Simulation summary

Ir₃Y₅ in P6₃/mcm, No. 193 was studied in r²SCAN, where its V/N equals 23.4 Å³/atom. Within r²SCAN, a neutral Cd vacancy in CdO in Fm-3m is found to have a net magnetic moment of the vacancy supercell relative to the pristine supercell of 0.00 Bohr magnetons. Within r2SCAN+rVV10, the (11-23) surface of Pb3Te4 in R-3m is found to have a surface formation energy of 0.29 J/m². Within r²SCAN, TcGa₇Cu₈O₁₆ in P1, No. 1 is found to have a formation enthalpy of -1.24 eV/atom. Within r²SCAN, the InSr₂N(001) surface in Cmcm, No. 63 is found to have a WF of 2.80 eV. AlGd₃O in P4/mbm, No. 127 was studied in HSE06, where its calculated band gap equals 0.00 eV. Within r²SCAN, ZrMg₂O₄ in Imma, No. 74 is found to have a V/N of 11.8 Å³/atom. the ZnNi₃Ti₂(101̄2) surface in P6₃/mmc, No. 194 was studied in r²SCAN, where its WF equals 3.85 eV.